First-principles data

According to r2SCAN-D4//ωB97X-D3(BJ), the Mo(CO)5⁻ + PH3⁺ ion-pair channel of gas-phase Mo(CO)5(PH3) under electron impact (remark: not checked against measurements) has a thermochemical threshold at 0 K of 8.92 eV.

At the r2SCAN molecular dynamics level, a recoiling N atom in Si3N4 (β-Si3N4 structure, off the threefold axes, bonded to 3 Si, 182-atom cell at 0 K, kicked about 3° off [-1010], 55° from pointing at a bonded neighbour, on a line that passes 0.5 Å from the N atom 4.1 Å ahead, one trajectory after a recoil of 17.2 eV) shows an instantaneous KE of the primary recoil (t = 2.96 fs) of 15.38 eV, an instantaneous KE of the primary recoil (t = 3.73 fs) of 14.51 eV, an instantaneous KE of the primary recoil (t = 5.35 fs) of 12.79 eV, an instantaneous KE of the primary recoil (t = 7.97 fs) of 10.64 eV, an instantaneous KE of the primary recoil (t = 11.92 fs) of 7.44 eV and an instantaneous KE of the primary recoil (t = 18.21 fs) of 4.01 eV.

According to r2SCAN+rVV10 with PBEsol's Born charges and ε∞, Sr-site-substituted SrZrO3 in the perovskite structure (2 Ca per 8 f.u.) (single quasirandom supercell, lattice fixed at its zero-stress parameters, P21/m phase, a ≤ b ≤ c in pseudocubic notation, single-domain state at 0 K) (remark: this method missed its lab check) has a mean zero-frequency dielectric permittivity ε(0) of 34.9, a static κ along the a axis of 38.8, a static κ along the b axis of 35.5 and a zero-frequency relative permittivity for E ∥ c of 30.3.

According to transition-state theory on rev-vdW-DF2//r2SCAN+rVV10, the reaction O-H* + MoCl5 → O-MoCl4* + HCl at a full inhibitor layer of acetylacetone (enol) (bound by Hacac + OH* → C5H7O2* + H2O; 3.1 per nm²), less one molecule per cell, on non-crystalline Ta2O5 with 4.7 surface OH groups per square nanometer (A = 1.27 nm², P = 10 Pa) (remark: not checked against measurements; one patch of a glass that a learned potential made; the slab has a lower form; with estimated vibrations) has a lg(r_net / s⁻¹) per site, competing pathways excluded, T = 250 °C of 4.1, a lg(r_net / s⁻¹) per site, competing pathways excluded, T = 400 °C of 3.9 and a lg(r_net / s⁻¹) per site, competing pathways excluded, T = 550 °C of 3.5.

According to rev-vdW-DF2, atomic I adsorbed on Si-terminated C54-TiSi2(111) precovered with 8.8 Br per nm² (periodic surface cell of 1.36 square nanometres) (remark: the surface itself rearranges; the layer has a lower arrangement that the search missed; the search may have missed a lower arrangement of the layer; may include a further rebuilding of the surface; the layer is metastable) has a minimum adsorbate–surface I–Si distance of 2.52 Å.

According to PBEsol, an Au(100) substrate with a pseudomorphic Ni coating (remark: the same calculation in r2SCAN+rVV10 missed its lab check on wetting) has an energy cost per film atom of growing monolayer 1 from strain-free bulk metal (negative when wetting is favoured) of 1.01 eV, an energy per atom to add ML 2, referenced to strain-free bulk metal of 0.01 eV, an energy per atom to add ML 3, referenced to strain-free bulk metal of 0.12 eV, a formation energy of the first monolayer per unit area, from the bulk metal and the bare substrate of 1.93 J m-2, an Eb(1 ML) = (E_slab + N E_atom − EML/slab)/N of 4.45 eV and an energy per film atom to move the first monolayer from on top of the substrate to just below its top layer of -0.86 eV.

At the r2SCAN-D4//ωB97X-D3(BJ) level, the gas-phase ion-pair formation e⁻ + ZrCp2Cl2 → ZrCp2Cl⁺ + Cl⁻ + e⁻ (remark: not checked against measurements) shows a thermochemical threshold at 0 K of 6.95 eV.

According to r2SCAN, an O atom (bonded to 1 In, 1 Ga and 1 Zn; 2.89 Å from the defect) at an O vacancy (charge 0; the missing O was bonded to 1 In, 1 Ga and 1 Zn; nearest metals Zn at 1.7 Å, In at 1.8 Å, Ga at 2.4 Å, Zn at 2.9 Å and In at 3.2 Å) in amorphous In-Ga-Zn oxide (In:Ga:Zn = 2:1:2) (remark: such values missed their lab check; a learned potential made the glass) has a NQCC C_Q for ¹⁷O of 4.67 MHz and a quadrupolar asymmetry parameter ηQ of 0.56.

At the HSE06-D3(BJ)//r2SCAN+rVV10 level, the etch step (*Si)2(*SiH)SiCl + H2O(g) → (*Si)2SiCl(OH) + *SiH2 (H2O breaking the Si-Si dimer bond) on Si(100)(2×1) with two H atoms per dimer (one on each Si) (lateral cell size: 1.18 nm²) (remark: its k-points omit Γ, so the gap may be too wide) shows a computed band gap of the thin slab before the reaction step, including surface states of 2.10 eV, a vacuum-referenced highest occupied eigenvalue of the slab prior to the step of -5.71 eV, a lowest unoccupied level of the slab relative to the vacuum level before reaction of -3.61 eV, a computed energy gap Eg of the thin slab with its surface states at the transition state of 2.13 eV and a computed band gap of the thin slab with adsorbed products, including surface states of 2.15 eV.

According to rev-vdW-DF2, SiH3CH2CHCH2* decomposition to CH2CHCH2* + SiH3* on an Si-terminated MnP-type RhSi(011) slab with axes labelled so that b < a < c (remark: this method missed its lab check; it probably has a faster way to split) has an ETS − EIS, with the adsorbed reactant as initial state of 1.60 eV and an apparent activation barrier, referenced to the gas-phase reactant of 0.57 eV.

According to TASK, an O vacancy near the interface of amorphous Al2O3 on the (001) surface of bixbyite In2O3 (mixed Al/In coordination (2 Al, 2 In), 0.1 Å inside a-Al2O3 from interface 1) (remark: one site in one model; a metastable level in HSE06; includes a wider rearrangement of the stack; not converged with the cell's size; the same calculation in HSE06 missed its lab check) has an ε(+1/0) − E_VBM of bixbyite In2O3 of 2.15 eV.

According to r2SCAN+rVV10, Cd substituting for Al at the 180° domain wall on (10-10) in wurtzite AlN (zigzag inversion domain boundary (IDB*), charge state q = -1, one defect per 93 Å² of wall, planar wall motion) (remark: not checked against measurements; uncorrected for its images' field, which can attract the wall) has an Eb (wall step through the defect, easier direction) of 3.285 eV, an Ea for the wall step through the defect, harder direction of 3.578 eV, an overall energy barrier for the domain wall to pass the defect, easier direction of 3.564 eV and a ΔE_barrier for the DW to pass the defect, overall, harder direction of 3.613 eV.